First-principles data

[HSE06-D3(BJ)//r2SCAN+rVV10] (01-12) CrF3 at the fivefold site, reaction Cr* + 3 F* + 2 Ga(NMe2)3(g) → Cr vacancy + CrF(NMe2)2(g) + 2 GaF(NMe2)2(g) at a top Cr atom (originally bonded to 5 F), 1.27 nm² surface cell (remark: r2SCAN+rVV10 missed its lab check on which materials etch; includes a rearrangement of the surface): ΔE_rxn per atom removed (overall reaction) = 5.35 eV
[r2SCAN] MoN (Pnma), interstitial Br, most stable site, Br takes a site of N and pushes that atom out, Br next to 6 Mo and 8 N, host N displaced off the lattice sites, Br taken from Br2 gas (remark: not checked against measurements; the defect's cell may have distorted, which slightly raises its energy; the small cell strains the interstitial, raising its energy): heat of solution without zero-point correction = 7.94 eV, heat of solution with zero-point correction = 7.98 eV
[r2SCAN] 4H-SiC (P6_3mc, #186), B substituting for C complexed with Be substituting for Si, 4H phase, charge state -1, on the C site coordinated by 4 Si at 1.89 Å and the Si site coordinated by 4 C at 1.89 to 1.90 Å (remark: such values missed their lab check): average initial-state C 1s core-level shift (CLS, binding-energy scale) from pristine bulk for 2 atoms in the shell 2.3 Å from the defect center, lower in value of the shell's 2 environments = -0.96 eV, initial-state C 1s core-level binding energy shift relative to the pristine crystal for an atom 2.3 Å from the defect center (higher value of 2 inequivalent site types at that distance) = -0.89 eV, average initial-state C 1s core-level shift (CLS, binding-energy scale) from pristine bulk for 2 atoms in the shell 4.0 Å from the defect center, lower in value of the shell's 2 environments = -0.18 eV, initial-state C 1s core-level binding energy shift relative to the pristine crystal for an atom 4.0 Å from the defect center (higher value of 2 inequivalent site types at that distance) = -0.12 eV
[r2SCAN+rVV10] otherwise H-covered Ge(001)-2×1, reaction Ge2H6(g) → GeH3* + GeH3* (dissociative adsorption; GeH3 goes to the Ge atom and GeH3 to the Sn atom) at neighbouring atoms of two dimers in one row (bare Ge and bare Sn), 2.56 nm² cell: ΔE_ZPE of the intrinsic activation barrier (adsorbed state → TS) = 0.00 eV, zero-point energy correction to the transition-state energy relative to the separated reactants = 0.00 eV, ZPE correction to the adsorption energy of the unreacted adsorbed state = 0.01 eV, zero-point correction to ΔE_rxn, from the separated reactants to the product = 0.03 eV
[HSE06] ordered Hf0.5Zr0.5O2 (Pc, #7), Al substituting for Hf complexed with Si substituting for Hf, polar orthorhombic phase, Hf and Zr in alternate (001) planes, charge 0, spin 1/2, about C1 symmetry, nucleus: O with 1 Al at 1.83 Å and 1 Zr at 2.15 Å, with the most spin (remark: a lower, rearranged state exists): Fermi contact hyperfine coupling a_iso of ¹⁷O = -47.6 MHz, anisotropic ¹⁷O hyperfine coupling constant b (A∥ = a + 2b) = -109 MHz, ¹⁷O nuclear quadrupole coupling e²Qq/h = -11.5 MHz, η_EFG = 0.54, ∫(ρ↑ − ρ↓) dV over the atom's Voronoi cell = 0.696 electrons, net s-electron spin within the atom's projector augmented-wave sphere = 0.011 electrons
[BEEF-vdW on rescaled rev-vdW-DF2 geometries] substitutional H impurity at a lattice site 4.6 Å beneath the (100) surface of W, H against the vacancy wall, formation of the vacancy counted (remark: the same calculation in rev-vdW-DF2 missed its lab check on pure metals): energy to substitute H for W, with H from ½ H2(g) and W returned to W(s) = 3.65 eV
[HISS] C on Si's site near the interface of SiO2 on the polar faces of 4H-SiC (model 3), 5.1 Å into the amorphous SiO2 from interface 1, the Si face, (0001), of 4H-SiC against SiO2, at a site bonded to 4 O, Fermi level at the VBM of 4H-SiC, against graphite and Si (remark: one site in one model; includes a wider rearrangement of the stack; its depth differs with its charge; not checked against measurements): formation energy, charge state -2 = 16.01 eV
[optB88-vdW//rev-vdW-DF2] MoO2I2 surface species on tetragonal MoSi2(110) with Mo and Si in the outermost layer (remark: the same calculation in rev-vdW-DF2 missed its lab check): binding energy to the surface (negative if bound) = -4.42 eV, reaction energy to form it from solid molybdenum and gaseous HI, H2O and H2 = -5.33 eV
[r2SCAN+rVV10] Q³ α-cristobalite SiO2(101) surface (4.9 SiOH nm⁻²), band of the rock of CH3 bonded to Si (mixed with the antisymmetric Si-C stretch of CH3 bonded to Si; the 2nd highest in wavenumber of 3 such; 2 modes per cell) at the reacting site before the step O-SiMe3* + Sn(NMe2)4 → O-Sn(NMe2)3* + SiMe3(NMe2) (earlier: SiMe3(NMe2) binds at O-H and loses NMe2 as HNMe2), cell area 1.6 nm² (remark: such values missed their lab check in r2SCAN+rVV10): intensity-weighted band centre (harmonic) = 763 1/cm, harmonic wavenumber ν̃ of the deuterated analogue (D instead of H) = 621 1/cm
[RPBE//rev-vdW-DF2] HCHO* → CH2* + O* on acac-precovered Ru(0001) (2.5 acac/nm²), 1.59 nm² cell, acac: acetylacetonate (remark: not checked against measurements): ΔrE for separately adsorbed species = -1.01 eV
[harmonic transition-state theory on r2SCAN+rVV10//rev-vdW-DF2] cleavage of adsorbed cyclo[CH(SiI2)CHCHCHCH] into adsorbed cyclopentadienyl and adsorbed SiI2 on the Si-terminated Mo5Si3(110) surface (remark: the same calculation in rev-vdW-DF2 missed its lab check on barriers): base-10 logarithm of the forward reaction rate constant in s⁻¹ at 200 °C = 3.0, base-10 logarithm of the forward reaction rate constant in s⁻¹ at 300 °C = 4.9, base-10 logarithm of the forward reaction rate constant in s⁻¹ at 400 °C = 6.2, log10 of the site-normalized backward rate constant in s⁻¹ at unit coverages, 300 °C = 6.4
[r2SCAN on HSE06 geometries] rutile SnO2, Ni substituting for Sn, charge -2, spin 1, about D2h symmetry, nucleus: Ni with 6 O at 2.08 to 2.09 Å, part of the defect and with the most spin: ∫(ρ↑ − ρ↓) dV over the atom's Voronoi cell = 1.706 electrons
[PBEsol + non-self-consistent spin-orbit coupling on rescaled r2SCAN geometries] Os2Al3 (I4/mmm), free-standing 1.32 nm thick (110) film, 6 atomic layers, 300 K, current along [1-10] (remark: not checked against measurements): G_ball/W (ΔEF = -0.2 eV) = 8.62 G₀/nm, G_ball/W (ΔEF = -0.1 eV) = 9.30 G₀/nm, G_ball/W (ΔEF = +0.1 eV) = 7.20 G₀/nm, G_ball/W (ΔEF = +0.2 eV) = 5.63 G₀/nm
[r2SCAN] amorphous In-Zn-O with In:Zn = 1:3, Zn atom (bonded to 5 O; 3.75 Å from the defect) at an O vacancy holding one H (charge -1; as H on metal; the missing O was bonded to 1 In and 3 Zn; nearest metals In at 1.7 Å, Zn at 1.9 Å, Zn at 2.0 Å, Zn at 2.2 Å and Zn at 3.1 Å) (remark: not checked against measurements; a learned potential made the glass; it may ionize in a larger cell; metals trap two of the electrons, and in HSE06 such forms are almost never as stable as charge +1; without the cell's charged background, about 0.2 eV higher per unit of positive charge; with the core hole its sign may differ): initial-state Zn 1s core-level shift (CLS) from the mean Zn binding energy in the defect-free film = -0.14 eV, Zn 1s BE shift (initial state only, same atom, defective minus pristine) = -0.07 eV
[DD-r2SCAN] α-Ge, As at a substitutional site complexed with Bi at a substitutional site, total spin moment of 0 μB in the +2 charge state and 1 μB in the +1 charge state (remark: one charge is never the lowest (negative U); the pair isn't bound at some charges): total mass-weighted distortion ΔQ (+2/+1) = 2.68 amu^½ Å, ΔR_max between charge states +2 and +1 = 0.18 Å
[RPBE//r2SCAN+rVV10] H-terminated diamond(111) with a single H on every uppermost C atom, etch step (*C)3CH + HCl(g) → (*C)2CHCl + *CH (HCl breaking the C-C back bond), 0.88 nm² surface cell (remark: not checked against measurements): ΔE_ads prior to reaction (< 0 when bound) = 0.04 eV
[r2SCAN + a Boltzmann size-effect model] monoclinic CoGe, single-crystalline, (100) top surface, I ∥ [010], specularity parameter p = 0 at all surfaces (remark: not checked against measurements; its bulk resistivity comes from a calculation that missed its lab check): 295 K resistivity of a 5 nm-thick film = 8.56 μΩ-cm, 295 K resistivity of a 10 nm-thick film = 7.37 μΩ-cm, 295 K resistivity of a 20 nm-thick film = 6.75 μΩ-cm
[HSEsol] C-type Y2O3, Ca substituting for Y complexed with Hf substituting for Y, most favourable atomic arrangement for each defect charge (remark: not checked against measurements): Ω_rel at q = 0 = -5.7 Å^3, minimum dE_f/dε over defect orientations for biaxial tensile strain in the (001) plane, charge state 0 = 50 meV/%, maximum dE_f/dε over defect orientations for biaxial tensile strain in the (001) plane, charge state 0 = 63 meV/%, dE_f/dε for uniaxial stress ∥ [110] (ε > 0 in tension, q = 0, min. over orientations) = 2 meV/%, rate of change of the formation energy with uniaxial-stress tensile strain along [110], q = 0, highest value over orientations = 41 meV/%
[transition-state theory on r2SCAN+rVV10] individual In atom on the (0001) surface of Re (remark: this method missed its lab check on barriers): surface-diffusion hop rate per path, lowest-barrier direction, 25 °C = 1.8e+10 s⁻¹, surface-diffusion hop rate per path, lowest-barrier direction, 100 °C = 4.4e+10 s⁻¹
[HSE06 + a hydrogenic model with r2SCAN's band mass] cubic ordered AlSb0.75As0.25 (P-43m, #215), C substituting for Sb, ordered phase of the alloy (remark: spin-orbit coupling matters here, and is left out; not checked against measurements): acceptor ionization energy (-/0) = 0.06 eV, (-/0) thermodynamic transition level below the conduction band edge = 1.36 eV
[PBEsol] adsorbed Bi monomer at a type-B step (triangular microfacet) on Pd(111) (remark: the program warned about an electronic state): distance to the nearest Pd atom at the step's foot = 2.69 Å, Bader charge at the foot of the step = 0.62 e, magnitude of the Hirshfeld spin moment at the step's foot = 0.00 μB
[rev-vdW-DF2] reaction Si2Cl6* → 2 SiCl3* on Ni/Si-terminated NiSi(111) precovered with 1.9 dmap per nm², 1.54 nm² cell, dmap: 1-dimethylamino-2-propoxide (remark: this method missed its lab check on clean surfaces' barriers; the layer has a lower arrangement that the search missed; only an estimate, as no saddle converged): activation energy from the adsorbed reactant = 1.35 eV, ETS relative to the gas-phase reactant = 0.79 eV
[r2SCAN on HSE06 geometries] zircon-type ZrSiO4, F substituting for O complexed with Y substituting for Zr, charge +1, spin 1/2, about C1 symmetry, nucleus: Si with 4 O at 1.60 to 1.67 Å, 1.67 Å from the atom with the most spin (remark: the isotropic part lacks core polarization): ²⁹Si a_iso = 20.2 MHz, A_dip(²⁹Si) (A∥ = A_iso + 2A_dip) = -0.44 MHz
[harmonic transition-state theory on rev-vdW-DF2] elementary step SiH2Cl2* → SiH2Cl* + Cl* on CoSi(100) (Co/Si termination) precovered with 1.9 cyclopentadienyl (Cp) per nm², surface cell area 1.56 nm² (remark: this method missed its lab check on clean surfaces' barriers; the barrier may be too high, as the path starts above the reactants' lowest state): base-10 logarithm of the forward reaction rate constant in s⁻¹ at 200 °C = 7.5, base-10 logarithm of the forward reaction rate constant in s⁻¹ at 300 °C = 8.5, base-10 logarithm of the forward reaction rate constant in s⁻¹ at 400 °C = 9.1, log10 of the site-normalized backward rate constant in s⁻¹ at unit coverages, 300 °C = 7.2, log10 of the unblocked reaction probability per gas-surface encounter at 300 °C (no blocking by the layer) = 0.0
[LAK on r2SCAN geometries] amorphous In-Zn-O with In:Zn = 1:5, Zn atom (bonded to 3 O; to 4 O without the defect; 2.37 Å from the defect) at an O vacancy (charge 0; the missing O was bonded to 1 In and 3 Zn; nearest metals Zn at 1.5 Å, Zn at 2.0 Å, Zn at 2.4 Å, In at 2.5 Å and Zn at 3.1 Å) (remark: such values missed their lab check; a learned potential made the glass): QCC C_Q for Zn-67 = 39.3 MHz
[one-shot HSE06 on r2SCAN+rVV10 orbitals and geometries] unsupported 6-cation-layer (100) slab cleaved from ferroelectric o-Hf0.5Zr0.5O2 (Pca21), c-axis polar, Hf and Zr planes alternating, (1×2) cell, no adsorbates, 2 Sm substituted for Hf and 1 O vacancy in each 51 Å² cell, dopants in the first cation layer at the face of lower vacuum level before doping (remark: the same calculation in r2SCAN+rVV10 missed its lab check; the doped film is only metastable; the doped film is only metastable with the dopants in the middle; includes a rearrangement of a face with the dopants in the middle): segregation energy from the film center, negative if favorable = -0.634 eV per Sm
[r2SCAN+rVV10] MFM capacitor at 0 V (ferroelectric: tetragonal P4mm BaTiO3 (001), both electrodes: Pt (001)), 17 cation planes, BaO-terminated, fcc Pt strained to the film, abrupt single-domain model, Pb in place of all the outermost cations at the top interface, polarized toward the top interface, planes counted from the interface the polarization points away from (remark: not checked against measurements): polar cation–anion off-centring along the film normal in cation layer 13 = 0.12 Å, polar cation–anion off-centring along the film normal in cation layer 14 = 0.14 Å, polar cation–anion off-centring along the film normal in cation layer 15 = 0.12 Å, polar cation–anion off-centring along the film normal in cation layer 16 = 0.17 Å, polar cation–anion off-centring along the film normal in cation layer 17 = -0.04 Å
[RPBE] Ag at the coincidence interface of Mo(110) with N-terminated wurtzite AlN(000-1), one solute atom per 0.84 nm², matched at 6:5 surface cells, rotated by 19.5°, AlN strained by 1.4% and -0.6% (remark: not checked against measurements; an idealized interface, with no sites tried inside the AlN): solute binding energy at the most stable site relative to a substitutional site in bulk Mo, negative if bound = -1.06 eV
[DD-PBE0 on HSE06 geometries] alpha-GaN, Ca substituting for Ga complexed with Mn substituting for Ga, charge 0, spin 3/2, about Cs symmetry, nucleus: Ga with 4 N at 1.94 to 1.97 Å, 3.14 Å from the atom with the most spin, mean of 2 alike (remark: the isotropic part lacks core polarization): Fermi contact term for ⁶⁹Ga = 13.3 MHz, ⁶⁹Ga anisotropic hyperfine parameter b (A∥ = a + 2b) = 0.85 MHz
[PBEsol] O at the Σ7 (321)[-111] symmetric tilt grain boundary in fcc Ir, 1.21 solute atoms per nm² (remark: the same calculation in r2SCAN missed its lab check): energy change on moving the solute from its most stable bulk Ir site to the most stable segregation site (negative if bound) = -1.32 eV
[optB86b-vdW on r2SCAN geometries] cubic HfC (Fm-3m, #225), Zr substituting for Hf (remark: not checked against measurements): Zr impurity formation energy, referenced to bulk Zr and bulk Hf = 0.14 eV
[r2SCAN+rVV10] TaCl5/hydroxylated bixbyite In2O3(111), bridging OH density 3.4 nm⁻², molecularly adsorbed at 0.56 per nm² (remark: not checked against measurements; a bond of the surface opens): ΔE_ads (negative means binding) = -3.24 eV